DFT results

silicon at the Σ3 (111) coherent twin boundary with a [1-10] tilt axis in fcc copper, sitting substitutionally on Cu positions, solute excess counted as 3.01 solute atoms per nm² by LAK + Landauer transport (remark: the same calculation in r2SCAN missed its lab check on pure metals' clean boundaries; the solute hardly binds there; the solute's site lies off the boundary plane; may not be converged) -> change in specific resistance relative to the clean grain boundary 0.117 fΩ m², Sharvin-corrected specific resistance 0.142 fΩ m², average probability of electron reflection 13.7 %, areal Landauer conductance 0.9625 ×10¹⁵ S/m²
S-decorated hcp Ru (10 -6 -4 1)/(8 -6 -2 -9) 70° asymmetric GB, lowest-energy structure located, 1.99 solutes per nm² by PBEsol + Landauer transport (remark: the same calculation in r2SCAN missed its lab check on pure metals' clean boundaries; the solute changed the boundary's structure) -> change in specific resistance relative to the clean grain boundary 0.030 fΩ m², Sharvin-corrected specific resistance 0.793 fΩ m², average electron reflection coefficient, incident from the (10 -6 -4 1) grain 52.6 %, average electron reflection coefficient, incident from the (8 -6 -2 -9) grain 58.3 %, areal Landauer conductance 0.6995 ×10¹⁵ S/m²
Mn in the Σ = 5 (310) symmetric tilt boundary of fcc Rh, tilt axis [001], sitting substitutionally on Rh positions, solute excess counted as 1.09 solute atoms per nm² by LDA + Landauer transport (remark: the same calculation in r2SCAN missed its lab check on pure metals' clean boundaries; what a magnetic solute adds depends strongly on the functional; may not be converged) -> change in specific resistance relative to the clean grain boundary -0.014 fΩ m², Sharvin-corrected specific resistance 0.529 fΩ m², average probability of electron reflection 55.5 %, areal Landauer conductance 1.049 ×10¹⁵ S/m²
Zn substituting for Al at the Σ3 (112)[1-10] symmetric tilt grain boundary in CsCl-type RuAl, 4.59 solute atoms per nm² by r2SCAN + Landauer transport (remark: this method missed its lab check on pure metals' clean boundaries; may not be converged) -> change in specific resistance relative to the clean grain boundary 0.102 fΩ m², Sharvin-corrected specific resistance 0.758 fΩ m², average probability of electron reflection 50.9 %, areal Landauer conductance 0.6716 ×10¹⁵ S/m²